We ran HSE on Eu2 O6 W1 Yb1 (C2/m, #12) and found that its calculated least direct gap is 0.88 eV.
We ran r²SCAN on ordered Hf0.5Zr0.5 (Pmma, #51) and found that its permittivity at 633 nm (ε1) is 1.5 and its permittivity at 633 nm (ε2) is 29.
We ran r²SCAN on B4 Ge1 O9 Rb2 (P21, #4) and found that its shear modulus is 21.2 GPa, its Young's modulus is 54.0 GPa, its Poisson ratio is 0.27, its density is 3.28 g/cm³, its hydrostatic bulk modulus is 39.1 GPa and its universal anisotropy index is 1.6.
We ran r²SCAN on Ga6 In8 Mg1 (R-3, #148) and found that its electrons per atom (filled shells, In 5s) is 1.1, its band centre from the Fermi level (filled shells, In 5s) is -5.09 eV, its electrons per atom (filled shells, In 5p) is 1.7, its band centre from the Fermi level (filled shells, In 5p) is -3.66 eV, its electrons per atom (filled shells, Ga 4s) is 1.3 and its band centre from the Fermi level (filled shells, Ga 4s) is -5.82 eV.
When Fe1 Pa2 Pt3 Si4 (P-4m2, #115) is calculated with r²SCAN, the field gradient Vzz (Fe) is -2.30 ×10²¹ V/m² and the field gradient's asymmetry (Fe) is 0.00.
We ran r2SCAN+rVV10 on F12 Sb2 Sr1 (C2, #5) and found that its gap slope with pressure is -64.8 meV/GPa, its calculated gap slope with log volume is 1.05 eV, its calculated least direct gap slope with log volume is 0.90 eV and its hydrostatic bulk modulus is 16.3 GPa.
When C12H8INO2 (Fdd2, #43) is calculated with r2SCAN+rVV10, the field gradient Vzz (O) is -21.8 ×10²¹ V/m², the field gradient's asymmetry (O) is 0.71, the quadrupole coupling size (O) is 13.5 MHz, the highest NQR line (O) is 3.75 MHz, the field gradient Vzz (N) is -2.46 ×10²¹ V/m² and the field gradient's asymmetry (N) is 0.18.
When Fe8 Hf1 Zr3 (R3m, #160) is calculated with r²SCAN, the sizes of spin moments (with spin-orbit coupling, Hf) is 0.60 μB, the sizes of spin moments (with spin-orbit coupling, Zr) is 0.70 μB, the sizes of spin moments (with spin-orbit coupling, Fe) is 2.50 μB and the net spin moment (with spin-orbit coupling) is 14.42 μB per formula unit.
When Mn5 Ru1 V6 (Immm, #71) is calculated with r²SCAN, the energy of formation is -0.2 eV per atom.
We ran r²SCAN on ZrTiIr (Pnma) and found that its interband ε2 (3 eV) is 17 and its interband ε2 (5 eV) is 12.
We ran r²SCAN on BaIn3Al (I4mm) and found that its nearest neighbours (In–Al) is 2.72 Å and its nearest neighbours (Ba–In) is 3.71 Å.
When B4 Na3 O12 Y3 (P63mc, #186) is calculated with r2SCAN shifted to the HSE06 gap, the onset of direct absorption at 1 per μm is 5.89 eV, the calculated onset above band gap is 1.23 eV, the onset of direct absorption at 10 per μm is 7.64 eV, the direct absorption at 589 nm is 0.00 per μm and the efficiency of an ideal solar cell 0.5 μm thick by direct absorption is 0.0 %.
We ran r2SCAN+U on Np1 O4 U1 (R-3m, #166) and found that its site moments (U) is 1.70 μB and its site moments (Np) is 2.72 μB.
When Ag5 Al5 Ba2 (Pmmm, #47) is calculated with r²SCAN, the states at the Fermi level per eV per atom of its element (Ba 5d) is 0.64, the states at the Fermi level per eV per atom of its element (Ag 4d) is 0.054 and the states at the Fermi level per eV per atom of its element (Al 3p) is 0.48.
When Ge2 N6 Sr5 (C2/c, #15) is calculated with r²SCAN, the r2SCAN gap without the coupling is 1.86 eV.
When Ga1 Mg2 Rh3 (P-3m1, #164) is calculated with r²SCAN, the elastic constant (C11) is 273 GPa, the elastic constant (C12) is 106 GPa, the elastic constant (C13) is 94.7 GPa, the elastic constant (C33) is 280 GPa, the elastic constant (C44) is 78.0 GPa and the elastic constant (C14) is -8.6 GPa.
When Cd1 Cl1 I1 O2 Pb2 (Cm, #8) is calculated with r2SCAN+rVV10, the electron mass (at 8° from a) is 0.35 m_e, the electron mass (along b) is 0.41 m_e and the electron mass (at 8° from the normal to the ab plane) is 2.0 m_e.
When C7 Sc4 (P21/c, #14) is calculated with r²SCAN, the interband onset is 0.50 eV, the sunlight absorbed by an opaque piece is 60 %, the daylight through a 10 nm film is 31 %, the width of hyperbolic range is 0.00 eV and the mean interband ε2 from 800 to 2500 nm is 6.4.
We ran r²SCAN on Mg3 Sr1 Y2 (P4/mmm, #123) and found that its permittivity at 633 nm (ε1) is -3.4 and its permittivity at 633 nm (ε2) is 13.
When F10 K5 Li2 Nd1 (Pnma, #62) is calculated with r²SCAN, the electrons per atom (filled shells, K 3p) is 6.0, the band centre from the valence band top (filled shells, K 3p) is -9.67 eV, the electrons per atom (filled shells, Nd 5d) is 1.0, the band centre from the valence band top (filled shells, Nd 5d) is -1.79 eV, the electrons per atom (filled shells, F 2p) is 5.8 and the band centre from the valence band top (filled shells, F 2p) is -0.89 eV.
When KCuTiSe2S (P21/m) is calculated with r2SCAN shifted to the HSE06 gap, the calculated onset above band gap is 0.17 eV, the onset of direct absorption at 10 per μm is 1.64 eV, the direct absorption at 589 nm is 29 per μm and the efficiency of an ideal solar cell 0.5 μm thick by direct absorption is 16.1 %.
When BaAu6Sn4 (P-6) is calculated with r²SCAN, the absorption of a small sphere in water (400 to 700 nm) is 18 μm²/μm³ and the absorption of a small sphere in water (700 to 1350 nm) is 3.3 μm²/μm³.
We ran r²SCAN on Ti5Fe4Pd (P4/mmm) and found that its field gradient Vzz (Pd) is -5.80 ×10²¹ V/m², its field gradient's asymmetry (Pd) is 0.00, its quadrupole coupling size (Pd) is 92.5 MHz and its highest NQR line (Pd) is 27.7 MHz.
We ran r2SCAN+U on Ba2 Mn2 O5 (Pbam, #55) and found that its electrons per atom (filled shells, Ba 5p) is 5.9, its band centre from the valence band top (filled shells, Ba 5p) is -10.60 eV, its electrons per atom (filled shells, Mn 3d) is 5.0, its band centre from the valence band top (filled shells, Mn 3d) is -3.35 eV, its electrons per atom (filled shells, O 2p) is 5.2 and its band centre from the valence band top (filled shells, O 2p) is -2.21 eV.
We ran r2SCAN+U on Fe4 Mn1 O8 Zn1 (F-43m, #216) and found that its bulk over shear modulus is 2.56, its longitudinal sound speed is 7.28 km/s, its transverse sound speed is 3.69 km/s, its mean sound speed is 4.13 km/s, its Debye temperature is 554 K and its minimum lattice thermal conductivity is 1.7 W/(m K).
We ran r²SCAN on Ag3 Au1 Pt3 (P63/m, #176) and found that its absorption of a small sphere in water (400 to 700 nm) is 18 μm²/μm³ and its absorption of a small sphere in water (700 to 1350 nm) is 3.9 μm²/μm³.
When Rb4FeSbCl12 (P4/mmm) is calculated with r2SCAN+U+rVV10, the energy above hull is 0.0 meV/atom, the density is 3.20 g/cm³ and the formation energy with spin-orbit coupling is -1.600 eV/atom.
When In8 Sn3 Sr3 (Immm, #71) is calculated with r²SCAN, the absorption of a small sphere in water (400 to 700 nm) is 11 μm²/μm³ and the absorption of a small sphere in water (700 to 1350 nm) is 3.6 μm²/μm³.
We ran r2SCAN+rVV10 on C14H12CuN4O4 (P21/c, #14) and found that its mean spins with what they induce (Cu) is 1 μB.
When Na2S·5H2O (Cmcm) is calculated with r2SCAN+rVV10 shifted to the HSE06 gap, the refractive index at 589 nm (along a) is 1.66, the refractive index at 589 nm (along b) is 1.61 and the refractive index at 589 nm (along c) is 1.67.
When Al2 Si2 Sr1 (P63/mmc, #194) is calculated with r²SCAN, the volume is 23 Å³ per atom.
When Ga2 Ir3 Nb1 (P4/mmm, #123) is calculated with r²SCAN, the mean Bader basin volume (Nb) is 12.8 Å³, the mean Bader basin volume (Ir) is 18.3 Å³ and the mean Bader basin volume (Ga) is 9.6 Å³.